Computed values

α-cristobalite SiO2(101) with 4.9 single silanols per nm², reaction O-SiMe3* + InMe3 → O-InMe2* + SiMe4 (inhibitor's displacement; following O-H* + SiMe3(NMe2) → O-SiMe3* + HNMe2; the grafted Si is bonded to one O of the surface), 1.63 nm² cell by HSE06-D3(BJ)//r2SCAN+rVV10 (remark: not checked against measurements) => transition-state energy relative to the adsorbed state 2.30 eV, E_TS − E(separated reactants) 1.31 eV, reverse activation energy from the adsorbed products 2.02 eV, overall energy barrier including desorption (largest rise from any state to a later one) 2.30 eV
Si(110), with one H on each top Si atom, etch step (*Si)(*SiH)2SiH + HCl(g) → (*SiH)2SiHCl + *SiH (HCl breaking the Si-Si back bond), 1.25 nm² cell by RPBE//r2SCAN+rVV10 (remark: r2SCAN+rVV10 missed its lab check on barriers) => intrinsic activation barrier (referenced to the adsorbed reactants) 2.51 eV, energy of the transition state with respect to the infinitely separated reactants 2.55 eV, reverse barrier 2.53 eV, effective barrier (largest energy rise from an earlier to a later state along the pathway) 2.55 eV